Formula; Case; Functional; Ta-F separation at the saddle point (bond formed in the reaction) [Å]; Ta-F interatomic distance at the saddle point, shorter of two bonds the reaction breaks [Å]; Ta-F distance at the transition state, a bond that the reaction breaks, longer of two [Å]; Lower limit of the imaginary vibrational frequency at the transition state [cm-1]
Ta(110) with 7.3 F per nm² on its terrace; etch step *TaO + *F → TaOF(g) (the Ta is an adatom, and takes F from the terrace), 1.23 nm² cell; r2SCAN+rVV10; 2.87; 2.91; 3.83; 125